At the r²SCAN+SOC level, the (100) face of CsRbPdSe₂ (space group #44) (11.5 Å slab) (remark: doubtful: it includes the strain energy of another functional's geometry) shows an E_surf of 0.64 J/m2.
According to PBEsol, C replacing N (C_N) (site 2 of 5) in Hf₃ZrTiN₅ (space group #160) (1/20 substitution) has an energy of substitution of 1.49 eV.
At the WC level, the (001) face of KScTi₂O₆ (space group #15) (5.9 Å slab) shows a calculated Eg of 3.64 eV.
According to r2SCAN, the (110) face of TiNiAg (space group #107) (6.7 Å slab) has an average nearest-neighbor distance ⟨dNN⟩ of 2.496 Å, a slab thickness between the outermost nuclei of 4.522 Å and a separation of the closest pair of atoms of 2.343 Å.
According to r2SCAN, a neutral Sb-on-As antisite in Ga2Al2AsSb3 (space group Pmm2) (32-atom cell, from the pure elements) has a formation energy of 0.49 eV.
At the r²SCAN+SOC level, a neutral Te-site vacancy (V_Te) (site 2 of 2) in Rh₂Te (space group #157) (supercell of 27 atoms) shows a density of states N(E) averaged over approximately EF ± 0.4 eV of 0.797 states/eV per atom.
At the HSE03 level, the (101) surface of Sc4ZrRh5 (space group P4/mmm) (12.4 Å film) (remark: doubtful: it includes the strain energy of another functional's geometry) shows an E_surf of 2.09 J/m2.
According to r2SCAN, a neutral As vacancy (site 5 of 5) in Ga4Al3P2As5 (space group Cm) (42-atom cell, from the pure elements) has a formation energy of 4.34 eV.